Simulation summary

tin carbide (R3m), neutral vacant Sn site (site 2 of 4), supercell size: 32 atoms, chemical potential limit: C-rich | PET-OMat-S (machine-learned potential) | defect formation energy 3.9 eV
cubic potassium fluorosilicate, neutral vacant K site, 36-atom simulation cell, with respect to the elemental phases | r2SCAN meta-GGA | defect formation energy 7.9 eV
Nb4CN3 (Fmm2), neutral vacant Nb site (next to 2 C and 4 N), 24-atom simulation cell, with respect to the elemental phases | PET-OMat-S (machine-learned potential) | defect formation energy 4.6 eV
ZrNbN2 (Pmma), neutral C at an interstitial site, 32-atom simulation cell, with respect to the elemental phases | DFT (PBE) (remark: doubtful: it includes the strain energy of another functional's geometry) | defect formation energy 5.3 eV